Computed values

Q: What does r2SCAN give for PbGe3Si (space group Imm2) (constrained to the SnGe3Si lattice)?
A: The average nearest-neighbor distance is 2.475 angstrom and the mean distance between the lead site and the 4 closest atoms is 2.640 angstrom.